compound	symmetry	system	method	remark	result	experiment
SrCoAl2	Cmcm	-	SCAN+rVV10	-	calculated E_g 0.00 eV	-
InB₄N₃P₂	R3m	-	r²SCAN	-	ΔH_f -0.16 eV/atom	-
Lu₃TiO	Pm3̄m	-	GGA-PBEsol	-	net magnetization 0.28 μB per atom	-
SrHOI	C2/m	on the lattice of SrHOBr	GGA-PBEsol	-	Hill-averaged shear modulus G_H 8.57 GPa; aggregate Young's modulus Y (VRH) 24.21 GPa; Poisson's ratio (Voigt–Reuss–Hill average) 0.412; longitudinal sound speed in the polycrystalline material 3.462 km s⁻¹; transverse sound velocity v_t of the polycrystalline aggregate 1.342 km s⁻¹	-
Y₃P₂Bi	P3̄m1	at 1 GPa	r²SCAN	-	lattice parameter along the a axis 4.102 angstrom; length of lattice vector c 20.71 angstrom; crystal density 5.918 g/cm^3; average nearest-neighbor distance 2.880 angstrom; min. P–1NN distance 2.819 angstrom; d_max from P to its first coordination shell 2.878 angstrom	-
Co3Cu8	C2/m	-	PBEsol+DMFT	-	largest lasting magnetic moment of any d shell in the paramagnetic regime 1.128 Bohr magnetons; instantaneous d-shell moment (maximum over sites) 1.654 Bohr magnetons; quasiparticle mass enhancement 3.002	-
Nb₆Cu₇	R3̄m	-	PET-OMat-S (machine-learned potential)	-	C44 63.04 GPa; Poisson's ratio (Voigt–Reuss–Hill average) 0.330; longitudinal sound speed in the polycrystalline material 5.248 km s⁻¹; transverse sound velocity v_t of the polycrystalline aggregate 2.641 km s⁻¹; Debye temperature from elastic constants 359.3 K	-
SrCu2O2	I41/amd	-1% biaxial strain in the (100) plane	HSE	-	atomic volume 14.7 Å3/atom	-
C₁₃H₁₆Ru	P2₁2₁2₁	at 4 GPa	HSE06+D3	-	d_max from C to its first coordination shell 1.484 angstrom; relative change in volume ΔV/V_0 -16.53 %	-
CSi₄	Imm2	-	sX-LDA	-	calculated E_g 0.00 eV	Si0.8C0.2 (alloy, amorphous): band gap = 2.0 eV (film, plasma-deposited from SiH4 and C2H4)
InGaAlSe₃	Cm	-	PET-OMat-S+D3(BJ) (machine-learned potential)	without LO-TO splitting	highest optical phonon frequency at Γ 385 cm-1	-
Sr3NiO4	Pm-3m	-	AM05+U	not the ground state	atomic volume 15.4 Å3/atom	-